{"formula": "regular As-As bond with added H near the interface of Al₂O₃ on As-terminated In₀.₅Ga₀.₅As(001)", "case": "in In₀.₅Ga₀.₅As, 1.2 Å from the lower As-terminated In₀.₅Ga₀.₅As(001)/Al₂O₃ interface (no. 2)", "xc": "TASK", "remark": "one site in one model; a metastable level in HSE06; the passivant doesn't stay bonded at the defect; includes a wider rearrangement of the stack; the same calculation in HSE06 missed its lab check", "thermodynamic charge transition level ε(+1/0) referenced to the In₀.₅Ga₀.₅As valence band maximum [eV]": 0.71}